Simulation summary

Within r²SCAN+rVV10, a (0001)-oriented BaBi$_2$O$_4$ surface (R$\bar{3}$m) is found to have a VBM depth below vacuum of 4.68 eV.
Within r²SCAN+rVV10, a (11$\bar{2}$0)-oriented BeInAsTe surface (R3m) is found to have a VBM depth below vacuum of 5.35 eV.
Within r²SCAN+rVV10, the (01-2) surface of CsW2(NO2)F14 (P-1) is found to have a VBM depth below vacuum of 8.70 eV.
Within r²SCAN, the (100) face of sodium niobate (phase Q) is found to have a VBM depth below vacuum of 5.57 eV.
Within r²SCAN+rVV10, a (11$\bar{2}$2)-oriented RbCuSe surface (P$\bar{6}$m2) is found to have a VBM depth below vacuum of 2.89 eV.
Within r²SCAN, a (111)-oriented Ba$_2$Pb surface (Fm$\bar{3}$m) is found to have a VBM depth below vacuum of 2.20 eV.
In the lab, SiO2 (amorphous) shows an ionisation energy of 9.4 eV. Within r²SCAN, a (010)-oriented silica surface (Cc) is found to have a VBM depth below vacuum of 7.73 eV.
a (10$\bar{1}$0)-oriented wurtzite beryllium sulfide surface was studied in r²SCAN+rVV10, where its VBM depth below vacuum equals 6.62 eV.
Within r²SCAN+rVV10, the (001) face of biphenyl (C$_{12}$H$_{10}$) is found to have a VBM depth below vacuum of 5.26 eV.
Within r²SCAN+rVV10, a (001)-oriented VS$_3$ surface (P2$_1$/m) is found to have a VBM depth below vacuum of 5.21 eV.
In experiments on the (0001) surface of WSe2 (P63/mmc), the ionisation energy is 5.3 eV ((0001) face, photoemission). Within r²SCAN+rVV10, a (0001)-oriented 2H-tungsten diselenide surface (P6$_3$/mmc) is found to have a VBM depth below vacuum of 5.25 eV.
a (100)-oriented tungsten trioxide surface (C2) was studied in r²SCAN, where its VBM depth below vacuum equals 8.11 eV.
a (100)-oriented Hf$_5$Zr$_7$N$_{16}$ surface (Amm2) was studied in r²SCAN, where its VBM depth below vacuum equals 5.30 eV.
Within r²SCAN+U, the (11-1) surface of monoclinic FePO4 (P21/c) is found to have a VBM depth below vacuum of 7.65 eV.
Within r²SCAN, the (110) surface of Na2CuVO4 (Pmn21) is found to have a VBM depth below vacuum of 3.52 eV.
The (010) surface of Cs2RbGaOS2 (P21/c) was studied in r²SCAN, where its VBM depth below vacuum equals 4.25 eV.
a (001)-oriented SnONH surface (P2$_1$/m) was studied in r²SCAN+rVV10, where its VBM depth below vacuum equals 5.68 eV.
Within r²SCAN+rVV10, a (101)-oriented lithium aluminate surface (Pnma) is found to have a VBM depth below vacuum of 4.82 eV.
Within r²SCAN, a (110)-oriented strontium lanthanum aluminate surface (I4mm) is found to have a VBM depth below vacuum of 5.60 eV.
a (11$\bar{2}$0)-oriented Ga$_4$BiSb$_3$ surface (R3m) was studied in r²SCAN, where its VBM depth below vacuum equals 4.55 eV.
Within r²SCAN, a (31$\bar{2}$)-oriented Sn$_4$SbPTe$_4$ surface (C2/m) is found to have a VBM depth below vacuum of 4.25 eV.
Within r²SCAN, a (11$\bar{2}$0)-oriented ZnGa$_2$ON$_2$ surface (P3m1) is found to have a VBM depth below vacuum of 5.12 eV.
Within r²SCAN, a (0001)-oriented SrBi$_2$O$_6$ surface (P$\bar{3}$1m) is found to have a VBM depth below vacuum of 5.60 eV.
Within r²SCAN+rVV10, a (31$\bar{2}$)-oriented NaCa$_2$Y$_2$AsS$_4$ surface (C2/m) is found to have a VBM depth below vacuum of 4.62 eV.
a (011)-oriented CaLaAgSe$_2$S surface (Cmcm) was studied in r²SCAN, where its VBM depth below vacuum equals 5.30 eV.
Within r²SCAN+rVV10, a (010)-oriented CsGaTe$_2$ surface (C2/c) is found to have a VBM depth below vacuum of 4.47 eV.
a (001)-oriented BeSb$_2$ surface (P4$_1$2$_1$2) was studied in r²SCAN, where its VBM depth below vacuum equals 4.77 eV.
Within r²SCAN+rVV10, the (100) surface of Sb4O4BrF3 (P-1) is found to have a VBM depth below vacuum of 7.41 eV.
a (10$\bar{1}$)-oriented ZnFeOF$_3$ surface (P2$_1$/m) was studied in r²SCAN+U, where its VBM depth below vacuum equals 7.03 eV.
The (0001) surface of GaSiS (R-3m) was studied in r²SCAN+D4, where its VBM depth below vacuum equals 5.60 eV.
The (101) surface of GaGe2Si2As (P212121) was studied in r²SCAN, where its VBM depth below vacuum equals 5.03 eV.
a (11$\bar{1}$)-oriented ZnSb$_2$ surface (C2/c) was studied in r²SCAN, where its VBM depth below vacuum equals 4.39 eV.